Ni2W2Si3Ge (space group P4mm, No. 99), under +1.5% shear between [100] and [001] by r2SCAN+SOC → density of states within about 0.2 eV of the Fermi level 0.683 states/eV per atom
PdAu3In6 (space group P3m1, No. 156) by MACE-MPA-0 (machine-learned potential) → lowest optical phonon at the zone centre (negative if imaginary) 28.63 cm⁻¹
La2Cu2O5 (space group Pbam), +1.2% biaxial strain in the (001) plane by MACE-MPA-0 (machine-learned potential) → energy relative to the unstrained cell 2.161 meV/atom, mean in-plane stress, positive in tension 2.237 GPa
LuScMn4C4 (space group F222, No. 22), under biaxial strain of +1.2% in the (001) plane by DFT-r2SCAN → density of states within about 0.2 eV of the Fermi level 0.715 states/eV per atom, energy relative to the unstrained cell 3.850 meV/atom, mean in-plane stress, positive in tension 4.664 GPa
Fe2Co2Pt5Au3 (space group Cm) by PBEsol+DMFT → largest lasting moment of a d shell in the paramagnet 2.860 μB, largest instantaneous moment of a d shell 3.002 μB
Cs4Pb4I3Cl9 (space group Pm, No. 6), +3% biaxial strain parallel to (100), zero out-of-plane strain by DFT-HSE06 → calculated band gap 3.42 eV
Ba4O3 (space group R-3m, No. 166) by DFT-PBEsol → energy of formation -2.24 eV per atom
Pb4CdTe5 (space group C2/m, No. 12), at 6 GPa by DFT-PBEsol → volume 29.0 Å³ per atom